Ga<sub>2</sub>PSb [P-4m2], +0.5% (001) biaxial strain by PET-MAD-S 1.6 (machine-learned potential) => cell volume per atom 24.5 A^3/atom
TaNbP<sub>2</sub> [Imm2], +0.5% (001) biaxial strain by r2SCAN meta-GGA => cell volume per atom 15.9 A^3/atom